{"formula": "α-aluminium oxide", "case": "Ru-on-Al substitution, charge -1, atom: Al with 6 O at 1.80 to 2.00 Å, 3.3 Å from the defect", "xc": "HSE06 ΔSCF on r2SCAN geometries", "remark": "such values missed their lab check, which had only other elements", "core-level Al 2p binding-energy shift (relative to the perfect crystal) [eV]": -0.54}
{"formula": "AlN (aluminium nitride)", "case": "P-on-N substitution, charge 0, atom: Al with 3 N at 1.87 to 1.88 Å and 1 P at 2.18 Å, 2.2 Å from the defect", "xc": "r2SCAN ΔSCF", "remark": "such values missed their lab check, which had only other elements", "core-level Al 2p binding-energy shift (relative to the perfect crystal) [eV]": -0.50, "initial-state part of the Al 2p shift (relative to the perfect crystal) [eV]": -0.28, "final-state (screening) part of the Al 2p shift (relative to the perfect crystal) [eV]": -0.22}